DFT results

Calculations on MnAu₃ (Pmmn, #59) with DFT-r2SCAN yield a density of states at the Fermi level with spin-orbit coupling of 0.37 per eV per atom.

With DFT-r2SCAN, we obtain for Sr₂Ni₂Cu₁₅ (R3̄m, #166) a mean Sr Bader volume of 16.9 Å³, a mean Ni Bader volume of 12.8 Å³ and a mean Cu Bader volume of 13.6 Å³.

Calculations on Sc₂ZrAl₂ (Cmcm, #63) with DFT-r2SCAN yield a first-neighbor distance r(Sc–Al) of 2.97 Å, a first-neighbor distance r(Zr–Al) of 2.98 Å and a minimum Sc–Sc interatomic distance of 2.99 Å.

Calculations on NiMn3Cr2(PO4)6 (P1) with r2SCAN+U yield an average electron effective mass of 12.00 m_0.

Calculations on Sc₂HfAuN (P4/mmm, #123) with DFT-r2SCAN yield a number of electrons in occupied 3d states per Sc atom of 1.8, a scandium 3d band centre (filled states only, Fermi level at zero) of -2.03 eV, a number of electrons in occupied 5d states per Hf atom of 2.8, a hafnium 5d band centre (filled states only, Fermi level at zero) of -2.23 eV, a number of electrons in occupied 5d states per Au atom of 9.5 and a gold 5d band centre (filled states only, Fermi level at zero) of -4.60 eV.

Calculations on BaCa₂LaCu (P4/mmm, #123) with DFT-r2SCAN yield a g(EF) of 1.11 per eV per atom.

Calculations on V6RuRh (Cmmm) with DFT-r2SCAN yield a first-neighbor distance r(V–Ru) of 2.56 Å, a minimum V–V interatomic distance of 2.57 Å and a first-neighbor distance r(V–Rh) of 2.58 Å.

Calculations on LiBeBr₃ (P2₁/m, #11) with r2SCAN+rVV10 yield a volume per atom of 23.9 Å^3/atom.